Computed values

r2SCAN gives monoclinic GeMgNa2O4 (space group Pc, monoclinic) a √⟨u_a²⟩ of Na at 298 K of 0.124 Å, a root-mean-square displacement of sodium atoms along b at 298 K of 0.116 Å, an rms thermal displacement of Na atoms parallel to c at 298 K of 0.112 Å, a √⟨u_a²⟩ of Mg at 298 K of 0.090 Å, a root-mean-square displacement of magnesium atoms along b at 298 K of 0.085 Å and an rms thermal displacement of Mg atoms parallel to c at 298 K of 0.086 Å.